| Compound | Space group | Functional | Remark | Result |
|---|---|---|---|---|
| La2FeGaO6 | P2_1/c, No. 14 | r2SCAN+U | - | high-frequency edge of the phonon DOS 689 1/cm; average phonon frequency 309 1/cm; θD (from mean phonon frequency) 593 K; max. phononic bandgap width 39 1/cm; zero-point vibrational energy (ZPVE) 57.5 meV atom⁻¹; cv at 298 K 0.406 J/g·K |
| Ta12O29 | C2/m | r2SCAN | may be too low, without LO-TO splitting | high-frequency edge of the phonon DOS 1038 1/cm |
| GdBi2AuO6 | P2/m, No. 10 | r2SCAN | - | high-frequency edge of the phonon DOS 625 1/cm; maximum ωLO(Γ) 616 1/cm; average phonon frequency 282 1/cm; θD (from mean phonon frequency) 541 K; max. phononic bandgap width 0 1/cm; zero-point vibrational energy (ZPVE) 52.4 meV atom⁻¹ |
| Mg3ZnSe4 | P-43m, No. 215 | r2SCAN+rVV10 | - | high-frequency edge of the phonon DOS 343 1/cm; maximum ωLO(Γ) 343 1/cm; average phonon frequency 184 1/cm; θD (from mean phonon frequency) 352 K; max. phononic bandgap width 63 1/cm; zero-point vibrational energy (ZPVE) 34.2 meV atom⁻¹ |
| Sr3SbBO3 | P63/mmc | r2SCAN | - | high-frequency edge of the phonon DOS 1285 1/cm; maximum ωLO(Γ) 1268 1/cm; average phonon frequency 336 1/cm; θD (from mean phonon frequency) 645 K; max. phononic bandgap width 291 1/cm; zero-point vibrational energy (ZPVE) 62.6 meV atom⁻¹ |
| Bi3Se4Br | C2/m, No. 12 | r2SCAN+rVV10 | - | high-frequency edge of the phonon DOS 199 1/cm; maximum ωLO(Γ) 198 1/cm; average phonon frequency 105 1/cm; θD (from mean phonon frequency) 202 K; max. phononic bandgap width 0 1/cm; zero-point vibrational energy (ZPVE) 19.6 meV atom⁻¹ |
| Ca5Cr3O12Cl | P6_3, No. 173 | r2SCAN+U | - | high-frequency edge of the phonon DOS 944 1/cm; average phonon frequency 347 1/cm; θD (from mean phonon frequency) 666 K; max. phononic bandgap width 243 1/cm; zero-point vibrational energy (ZPVE) 64.5 meV atom⁻¹; cv at 298 K 0.696 J/g·K |
| langasite-type La3Ga5HfO14 | - | r2SCAN | - | high-frequency edge of the phonon DOS 757 1/cm; average phonon frequency 342 1/cm; θD (from mean phonon frequency) 656 K; max. phononic bandgap width 18 1/cm; zero-point vibrational energy (ZPVE) 63.6 meV atom⁻¹; cv at 298 K 0.380 J/g·K |
| MnInCrO4 | Imma, No. 74 | r2SCAN+U | - | high-frequency edge of the phonon DOS 645 1/cm; maximum ωLO(Γ) 645 1/cm; average phonon frequency 353 1/cm; θD (from mean phonon frequency) 678 K; max. phononic bandgap width 0 1/cm; zero-point vibrational energy (ZPVE) 65.7 meV atom⁻¹ |
| CrSnSbO6 | P4_2nm, No. 102 | r2SCAN+U | - | high-frequency edge of the phonon DOS 785 1/cm; average phonon frequency 411 1/cm; θD (from mean phonon frequency) 788 K; max. phononic bandgap width 89 1/cm; zero-point vibrational energy (ZPVE) 76.4 meV atom⁻¹; cv at 298 K 0.413 J/g·K |
| antiperovskite Sc3InN | Pm-3m, No. 221 | r2SCAN | - | high-frequency edge of the phonon DOS 493 1/cm; average phonon frequency 248 1/cm; θD (from mean phonon frequency) 476 K; max. phononic bandgap width 91 1/cm; zero-point vibrational energy (ZPVE) 46.1 meV atom⁻¹; cv at 298 K 0.413 J/g·K |
| lithium hexafluororhodate(IV) | P4_2/mnm, No. 136 | r2SCAN | has imaginary modes; may be too low, without LO-TO splitting | high-frequency edge of the phonon DOS 650 1/cm |
| LiNbO3-type PbZnO3 | R3c, No. 161 | r2SCAN | may be too low, without LO-TO splitting | high-frequency edge of the phonon DOS 595 1/cm |
| potassium tetrasilicate | P6_3/m, No. 176 | r2SCAN | - | high-frequency edge of the phonon DOS 1205 1/cm; average phonon frequency 491 1/cm; θD (from mean phonon frequency) 942 K; max. phononic bandgap width 149 1/cm; zero-point vibrational energy (ZPVE) 91.3 meV atom⁻¹; cv at 298 K 0.723 J/g·K |
| Zn2WO4 | C2/c, No. 15 | r2SCAN+U | - | high-frequency edge of the phonon DOS 885 1/cm; maximum ωLO(Γ) 878 1/cm; average phonon frequency 329 1/cm; θD (from mean phonon frequency) 631 K; max. phononic bandgap width 97 1/cm; zero-point vibrational energy (ZPVE) 61.2 meV atom⁻¹ |
| ScCoGe | Pnma, No. 62 | r2SCAN | may be too low, without LO-TO splitting | high-frequency edge of the phonon DOS 304 1/cm |
| Bi4Ir2O11 | P-1 | r2SCAN | may be too low, without LO-TO splitting | high-frequency edge of the phonon DOS 819 1/cm |
| YAuSnS3 | Pnma, No. 62 | r2SCAN | - | high-frequency edge of the phonon DOS 365 1/cm; average phonon frequency 168 1/cm; θD (from mean phonon frequency) 323 K; max. phononic bandgap width 39 1/cm; zero-point vibrational energy (ZPVE) 31.3 meV atom⁻¹; cv at 298 K 0.278 J/g·K |
| ZnGaAlO4 | Imma, No. 74 | r2SCAN | - | high-frequency edge of the phonon DOS 759 1/cm; maximum ωLO(Γ) 759 1/cm; average phonon frequency 411 1/cm; θD (from mean phonon frequency) 788 K; max. phononic bandgap width 0 1/cm; zero-point vibrational energy (ZPVE) 76.4 meV atom⁻¹ |
| Cu7Ag | I4/mmm, No. 139 | r2SCAN | - | high-frequency edge of the phonon DOS 249 1/cm; average phonon frequency 159 1/cm; θD (from mean phonon frequency) 306 K; max. phononic bandgap width 0 1/cm; zero-point vibrational energy (ZPVE) 29.6 meV atom⁻¹; cv at 298 K 0.342 J/g·K |
| ZnMnO3 | R-3 | r2SCAN+U | - | high-frequency edge of the phonon DOS 709 1/cm; average phonon frequency 387 1/cm; θD (from mean phonon frequency) 743 K; max. phononic bandgap width 54 1/cm; zero-point vibrational energy (ZPVE) 72.0 meV atom⁻¹; cv at 298 K 0.546 J/g·K |
| BaCuS3 | P2_1, No. 4 | r2SCAN+rVV10 | - | high-frequency edge of the phonon DOS 484 1/cm; average phonon frequency 181 1/cm; θD (from mean phonon frequency) 346 K; max. phononic bandgap width 141 1/cm; zero-point vibrational energy (ZPVE) 33.6 meV atom⁻¹; cv at 298 K 0.387 J/g·K |
| SrAg2V4O12 | P4/nbm, No. 125 | r2SCAN | - | high-frequency edge of the phonon DOS 973 1/cm; maximum ωLO(Γ) 965 1/cm; average phonon frequency 365 1/cm; θD (from mean phonon frequency) 701 K; max. phononic bandgap width 140 1/cm; zero-point vibrational energy (ZPVE) 67.9 meV atom⁻¹ |
| tristrontium dibismuthide | R-3, No. 148 | r2SCAN+rVV10 | may be too low, without LO-TO splitting | high-frequency edge of the phonon DOS 149 1/cm |